Computed values

Formula & Space group & System & Theory & Remark & Result \\
\hline
Pd₇Ni & Fm3̄m & neutral H in an interstitial position, supercell of 32 atoms & DFT (PBEsol) & doubtful & total spin moment per cell 9.077 μB \\
Hf₄NiPd₇Sn₄ & P4̄3m & - & r2SCAN meta-GGA & - & ρ 11.92 g/cm^3; mean nearest-neighbour distance 2.800 Å; cell parameter a 6.523 Å; Pd–neighbour distance averaged over the 8 closest atoms 2.832 Å; Ni–neighbour distance averaged over the 8 closest atoms 2.779 Å \\
SnAu & - & film with its surfaces parallel to the (110) planes, approximately 15 Å thick & r2SCAN meta-GGA & - & DOS within ~0.2 eV of E_F 0.427 states/eV per atom \\
Co₃Ni₂O₈ & C2/m & (100) slab, t_film = 8.9 Å & r²SCAN+rVV10 & - & workfunction 5.67 eV \\
Pd4In3 & R-3 & Ag substituting for In, 1 in 12 & DFT (PBEsol) & - & DOS within ~0.4 eV of E_F 0.394 states/eV per atom \\
ordered W₂.₅Mo₂.₅Ge₃ & P1 & neutral vacancy on the Ge sublattice (next to 5 Mo and 5 W), supercell of 32 atoms & r2SCAN meta-GGA & - & average outward breathing displacement of the defect's nearest neighbours -0.071 Å; maximum change in position of a host atom 0.160 Å \\
CoPd₂ & C2/m & - & DFT (PBEsol) & - & aggregate compressional wave velocity V_P 5.171 km s⁻¹; S-wave velocity of the polycrystalline material 2.514 km s⁻¹; Debye temperature from elastic constants 354.1 K \\
NdIrInAl₃Ga & Fmmm & - & r2SCAN meta-GGA & not the ground state & computed E_gap 0.00 eV \\
Ta3NbP8 & P1 & - & r2SCAN meta-GGA & - & formation energy referenced to the C2/m phases of NbP₂ and TaP₂ -0.408 meV atom⁻¹ \\
Ta₂Si & I4/mcm & Be-for-Si substitution, substituted fraction x = 1/8 & r2SCAN meta-GGA & - & ΔE_sub 0.61 eV \\
K₃CoN₆O₁₂ & Fm3̄ & neutral vacancy on the K sublattice (site 1 of 2), supercell size: 44 atoms, reference: pure elements & BEEF-vdW & doubtful: it includes the strain energy of another functional's geometry & defect formation energy 4.94 eV \\
Co₃Cu₄ & R3̄m & - & r²SCAN+rVV10 & doubtful: it includes the strain energy of another functional's geometry & formation energy 0.10 eV per atom \\
Ta3Ni2 & I4/mmm & (110) surface, 8.9 Å film & HSEsol & - & DOS within ~0.2 eV of E_F 0.706 states/eV per atom \\
TaW7 & P4/mmm & Nb substituting for Ta, 1 in 4 & r2SCAN meta-GGA & - & cell parameter a 4.500 Å; length of lattice vector c 6.366 Å; average distance from the impurity site to the 8 nearest atoms 2.762 Å; volume change per atom 0.012 % \\
YPd2Ga & Pnma & (001) surface, 8.3 Å film & PET-OMAD-S (machine-learned potential) & - & E_surf 1.34 J m-2 \\
ordered Sn₀.₅Si₁.₅GeC & Fmm2 & - & DFT-LDA & doubtful & DOS within ~0.4 eV of E_F 0.229 states/eV per atom \\
Fe₅Co₃Pt₂ & P4/mmm & - & HSE06 hybrid DFT & - & DOS within ~0.2 eV of E_F 0.258 states/eV per atom; spin polarization ratio near the Fermi energy -25.44 %; highest spin magnetic moment among all atomic sites 3.453 μB \\
PdAg₂ & I4/mmm & (001) slab, t_film = 5.9 Å & DFT-LDA & - & E_surf 1.34 J m-2 \\
ordered Sc₀.₁₂₅In₀.₃₇₅Al₀.₅N & P3m1 & - & DD-r²SCANH & - & computed largest spacing between adjacent energy levels near the Fermi level 2.221 eV; computed energy of the lowest unoccupied state relative to the highest occupied state 2.221 eV \\
Ta₂CrFe₃ & R3̄m & neutral Ta on the Cr site, supercell of 24 atoms & r2SCAN meta-GGA & - & average outward breathing displacement of the defect's nearest neighbours 0.040 Å; maximum change in position of a host atom 0.060 Å \\
Hf₅MoN₆ & P6̄2m & (101̄0) slab, t_film = 9.2 Å & HSE06 hybrid DFT & doubtful: it includes the strain energy of another functional's geometry & E_surf 2.64 J m-2 \\
CaZnSi & P63/mmc & (11-20) surface, 8.4 Å film & DFT (PBEsol) & - & E_surf 1.24 J m-2 \\
Hf2CSi & P63/mmc & (11-20) surface, 4.9 Å film & DFT-LDA & doubtful: it includes the strain energy of another functional's geometry & E_surf 2.70 J m-2 \\
Nb₃WVC₅ & R3m & neutral vacancy on the C sublattice (site 5 of 5), supercell size: 40 atoms, reference: pure elements & DFT (PBEsol) & doubtful & defect formation energy -0.49 eV \\
Ca₃Mg₂Ga & Cmmm & (010) slab, t_film = 16.1 Å & HSE06 hybrid DFT & - & workfunction 2.97 eV \\
Sn₃GeSi₈ & P3m1 & neutral vacancy on the Sn sublattice (next to 3 Ge and 1 Sn), supercell size: 48 atoms, reference: pure elements & HSE06 hybrid DFT & doubtful: it includes the strain energy of another functional's geometry & defect formation energy 2.58 eV \\
Fe4Ni3Pt & I4/mmm & - & MACE-MPA-0 (machine-learned potential) & - & arithmetic mean of the Voigt and Reuss shear moduli 80.23 GPa; VRH Young's modulus 210.6 GPa; maximum zone-centre phonon frequency ω_max of the modelled cell 278.1 cm⁻¹; formation energy referenced to the P4/mmm phases of FePt and FeNi 6.389 meV atom⁻¹; Poisson's ratio ν_H in the Hill approximation 0.313; aggregate compressional wave velocity V_P 5.383 km s⁻¹ \\
LaIr₃Ni₂ & P6/mmm & Fe-for-Ni substitution, substituted fraction x = 1/12 & r²SCAN+rVV10 & - & DOS within ~0.4 eV of E_F 0.845 states/eV per atom; spin polarization ratio near the Fermi energy -1.08 %; total spin moment per cell 2.621 μB; highest spin magnetic moment among all atomic sites 3.042 μB \\
ZrTi3NbN5 & R3m & neutral Nb-on-Zr antisite, 40-atom cell, from the pure elements & PET-MAD-S 1.6 (machine-learned potential) & doubtful: the cells may differ in a second way, such as a distortion that only some of them made, so their differences needn't come from the stated change & defect formation energy 1.25 eV \\
alpha-Nb₂C & Pnma & Ge-for-C substitution, substituted fraction x = 1/8 & MACE-MPA-0 (machine-learned potential) & - & ΔE_sub 3.17 eV \\
NaCaLuH₆ & P6̄ & - & r2SCAN meta-GGA & - & cell parameter a 5.749 Å; length of lattice vector c 3.382 Å \\
Sc3Pd2PtSn3 & P-6 & - & DFT (PBEsol) & - & cell volume per atom 19.0 Å3/atom \\